Simulation summary

Crystal  System  Method  Remark  Thermodynamically stable charge state for all Fermi levels in the gap of amorphous InGaZn4O7 [e]
oxygen vacancy (V_O) close to the interface between amorphous HfO2 and amorphous InGaZn4O7  1.8 Å into the a-InGaZn4O7 from interface 1  TASK  one site in one model; shallow levels aren't counted; a lower structure may be missing  2
hafnium substituting for zinc near the interface of amorphous Al2O3 on amorphous InGaZn4O7  2.3 Å into the a-InGaZn4O7 from interface 1  HSE06  one site in one model; shallow levels aren't counted  2